First-principles data

HSE gives orthorhombic Ba5Sb3P (Cmc21) (remark: doubtful: it includes the strain energy of another functional's geometry) a Ba5P4–Ba5Sb4 mixing energy (Cmce endmembers as reference) of 37.23 meV/atom.